DFT results

With PBE+D3, we obtain for monoclinic indium monoselenide (+2.25% axial strain in the [010] direction) a volume of 27 Å³ per atom.